DFT results

Task: estimate the r2SCAN result for Re_Ti in cubic STO (remark: the spin is unsure).
Answer: m_loc(Re), q = +1, PAW-sphere projection 1.40 μB and m_loc(Re), q = 0, PAW-sphere projection 2.06 μB

Q: What does r2SCAN give for Re_Y in monoclinic Al3YN4 (Cm) (atomically ordered alloy) (remark: the spin is unsure)?
A: The m_loc(Re), q = +1, PAW-sphere projection is 0.84 μB.